We ran DFT-PBEsol on a rutile (100) TiO$_{2}$/GeO$_{2}$ SL (1 and 1 cation planes in turn, stress-free, space group Cmmm, the ideal rutile cell's axes, single domain at 0 K and fixed strain) (remark: the same calculation in r2SCAN+rVV10 missed its lab check; undoped rutile TiO2 comes out much too soft) and found that its static relative permittivity ε$_{r}$ (lowest principal value) is 26.7, its intermediate principal static dielectric constant is 38.1 and its static dielectric constant ε$_{s}$ (largest principal component) is 179. We ran r2SCAN+rVV10 with PBEsol's Born charges and ε∞ on rutile TiO2 with 1 B for Ti and 1 interstitial H in 8 formula units (lowest arrangement found, stress-free, space group P1, the ideal rutile cell's axes a ≤ b, single domain at 0 K and fixed strain) (remark: this method missed its lab check; the cell is polar, so this may be a frozen ferroelectric's response; undoped rutile TiO2 comes out much too soft) and found that its static relative permittivity ε$_{r}$ (lowest principal value) is 60.6, its intermediate principal static dielectric constant is 66.0 and its static dielectric constant ε$_{s}$ (largest principal component) is 106.